## SiO₂ on a Si(001) substrate, Si dangling bond (backed by three Si, a model of the Pb1 centre) with added Br near the interface, 0.7 angstroms inside the silicon from interface 2
r2SCAN meta-GGA results
remark: one site in one model; the site was built around H, so may be tight; a lower structure may be missing; not checked against measurements
passivation energy relative to Br₂ molecules (negative if exothermic) with the Fermi level at Si midgap: -1.83 eV
passivation energy with HBr, releasing 1/2 H₂ (negative if exothermic, Fermi level at Si midgap): -1.30 eV

## PtIn2 in Fm-3m
TASK results
remark: not checked against measurements
ballistic conductance per unit area across the (001) plane: 0.795 ×10¹⁵ S/m²
ballistic conductance per unit area across the (110) plane: 0.761 ×10¹⁵ S/m²
ballistic conductance per unit area across the (111) plane: 0.798 ×10¹⁵ S/m²
ballistic conductance per area, mean over all planes: 0.784 ×10¹⁵ S/m²

## alpha-quartz GeO₂, Vac_Ge, charge -4, atom: Ge with 5 O at 1.78 to 1.92 Å and 1 Ge at 2.69 Å, 1.9 Å from the defect
r²SCAN ΔSCF results
remark: such values missed their lab check; an unsure alignment
Ge 2p core-level shift relative to the perfect crystal: -2.43 eV
initial-state contribution to the Ge 2p core-level shift relative to the perfect crystal: -2.34 eV

## first transition state in the aqueous cleavage of the Si-O bond of Si(OH)F2-OSiH3 (a cluster model of SiO2) by HO2⁻ (keeping its O-O bond), 3 further explicit waters, etchant at 1 mol/L, associative path; at this point: Si-O forms
ωB97M-V/SMD//B3LYP-D4 results
Wiberg bond index of the Si–O bond to the leaving group: 0.75
IAO-derived charge of the silicon center: 2.02 e
intrinsic atomic orbital (IAO) charge of the departing oxygen: -1.01 e
Wiberg index for the partially formed Si-O bond: 0.13

## HfZrO₄ in P2₁, #4, Asᵢ, alloy with an ordered atomic arrangement
DD-RSH-CAM results
remark: a lower state may be missing; the guest may have taken a host atom's site; this method missed its lab check
(1-/3-) charge transition level above the VBM: 4.51 eV
(1-/3-) charge transition level below the CBM: 2.23 eV

## Ge–Ge bond-breaking reaction between water and GeH(SiH₃)₂-GeH₃ (a cluster representing SiGe) under aqueous conditions, alt. to lowest path found, direct mechanism with no adduct intermediate, pure H₂O, 3 additional explicit H₂O
r²SCAN-D4/SMD//B3LYP-D4 results
remark: this method missed its lab check; a structure keeps a stray imaginary mode; ωB97M-V's barriers for Ge and SiGe are far above those from measured etch rates
effective activation Gibbs energy at 25 °C (maximum rise above the lowest preceding minimum, reactants included): 192.1 kJ/mol

## amorphous HfO2 on monolayer WSe2, Hf atom (bonded to 8 O at 2.06 to 2.31 Å; 5.6 Å into the amorphous HfO2 from the interface) in a stack
HSE06 on HSE06+D3(BJ) geometries results
remark: one small model of the interface
net charge on Hf from ground-state IAO population analysis: 1.54 e

## CoSi₂ in Fm-3m, #225, freestanding 0.82 nm (111) film, 8 atomic layers, symmetric Si termination, as-cut d_12 = 1.53 Å to the subsurface Si layer, T = 300 K, I ∥ [10-1]
r2SCAN meta-GGA results
remark: not checked against measurements
ballistic conductance per unit width at E − E_F = -0.2 eV: 7.66 G₀/nm
ballistic conductance per unit width at E − E_F = -0.1 eV: 6.90 G₀/nm
ballistic conductance per unit width at E − E_F = +0.1 eV: 6.40 G₀/nm
ballistic conductance per unit width at E − E_F = +0.2 eV: 6.96 G₀/nm

## wurtzite AlN in P6₃mc, #186, O_N-Si_Al complex, charge 0, atom: O with 3 Al at 1.77 to 1.81 Å, part of the defect
PBEsol ΔSCF on r²SCAN geometries results
remark: such values missed their lab check
O 1s binding energy minus that of oxygen substituting for nitrogen in charge state +1: -2.56 eV

## reaction CHC* → CH* + C* on Ru(0001) precovered with 3.9 CO per nm², supercell area of 1.02 nm²
r²SCAN+rVV10//rev-vdW-DF2 results
remark: the same calculation in rev-vdW-DF2 missed its lab check on clean surfaces' barriers
forward barrier E_a,fwd, referenced to the adsorbed reactant: 1.10 eV
reverse activation barrier from the separately adsorbed products: 1.35 eV
ΔΔE_TS (covered − clean, each vs. gas phase): 0.16 eV

## bare molybdenum(110), reaction HexSH → C6H13* + S* + H* (in which further bonds part too; HexSH = hexanethiol), surface cell area 1.12 nm²
r²SCAN+rVV10 results
remark: not checked against measurements; other bonds change too
energy of the adsorbed products relative to the separated reactants: -5.30 eV

## c-BN, Oᵢ
r2SCAN meta-GGA results
remark: the spin is unsure; a lower state may be missing
N_unpaired (q = +1): 1
N_unpaired (q = 0): 0.0
N_unpaired (q = -2): 0.0
m_loc(O), q = +1, PAW-sphere projection: 0.04 μ_B